Computed values

With HSE06, we obtain for an N vacancy near the interface of HfO2 on GaN(0001) (1.5 Å into the GaN from interface 1, the Ga face, (0001), of GaN against HfO2, at a site bonded to 4 Ga) (remark: one site in one model; the defect moves or rebonds away from this site; this method missed its lab check) a Fermi-contact term A_iso for Ga-69, atom of highest spin density, q = +2 of 1662.9 MHz.